First-principles data

GaAs (F-43m) with Hf on 3.12% of the Ga sites (6.9×10²⁰ cm⁻³) (periodic array of neutral dopants, at the undoped r2SCAN lattice, no spin-orbit coupling) was studied in LAK on r2SCAN geometries (remark: not checked against measurements), where its minority-channel Hf d-level centroid in the conduction band, E − E_VBM equals 2.28 eV, its lower edge of the minority-spin Hf d resonance in the conduction band relative to the valence band maximum equals 1.99 eV, its upper edge of the minority-spin Hf d resonance in the conduction band relative to the VBM equals 2.67 eV, its occupancy of the minority-spin Hf d level in the conduction band equals 0.0 % and its on-site Hf contribution to the minority-channel Hf d state in the conduction band equals 39 %.